Simulation summary

According to r2SCAN meta-GGA, Sr2CoPtN (P4/mmm, tetragonal) has a magnetization M of 0.00 Bohr magnetons per atom. According to r²SCAN+rVV10, C14H15N3S (P-1, triclinic) has a conduction-band effective mass of 2.00 m₀.